[hybrid DFT (HSE06)] Pb₃SnSe₄ [I4/mmm], (100) surface, d_slab = 12.1 Å: E_vac − E_VBM = 4.4 eV
[HISS] ordered Sn₀.₇₅Ge₀.₂₅S₀.₂₅Se₁.₇₅ [Cm], two-dimensional crystal, 2-layer stack (remark: doubtful): E_vac − E_VBM = 6.7 eV
[DFT (r2SCAN)] KCoCl₃, thin film exposing the (101̄0) face, approximately 12 Å thick, indexed in the ordered unit cell, with Rb on the outermost K sites: E_vac − E_VBM = 5.1 eV
[mBEEF] Rb₂VCl₄Br₂ [I4/mmm], (101) surface, d_slab = 11.5 Å: E_vac − E_VBM = 6.4 eV
[DFT (LDA)] MgBeSe2 [I-42d], (110) surface, 4.0 Å film: E_vac − E_VBM = 6.5 eV
[hybrid DFT (HSE06)] KAs₂ [C2/m], (010) surface, d_slab = 10.9 Å: E_vac − E_VBM = 3.7 eV
[DFT-PBEsol] BaAu₂SnS₄ [I222], (010) surface, d_slab = 7.7 Å: E_vac − E_VBM = 6.0 eV
[hybrid DFT (HSE06)] ordered Sn₀.₅Ge₀.₅Se [P2₁/c], two-dimensional crystal, 2-layer stack: E_vac − E_VBM = 4.9 eV
[DFT (r2SCAN)] Ga4AlP4As [I-4m2], (100) surface, 7.8 Å film: E_vac − E_VBM = 5.5 eV
[DFT (r2SCAN)] LaHfSbO₆ [P312], (112̄0) surface, d_slab = 8.1 Å: E_vac − E_VBM = 7.0 eV
[MGGAC] CaWO₄ [P2/c], (010) surface, d_slab = 17.3 Å: E_vac − E_VBM = 7.5 eV
[DFT-PBEsol] Cs₂TeO₂F₄ [C2/m], (010) surface, d_slab = 12.5 Å: E_vac − E_VBM = 6.2 eV